Computed values

We ran LDA on the (0001) surface of BaPb3 (space group R-3m) (14.2 Å film) and found that its mean distance to the nearest neighbour is 3.325 Å, its distance between the film's outermost nuclei is 11.02 Å and its shortest distance between two atoms is 3.174 Å.
We ran PBEsol on a (112̄0)-oriented In1 O4 Sc1 Zn1 surface (space group R3m) (8.5 Å slab) and found that its electron affinity is 3.50 eV.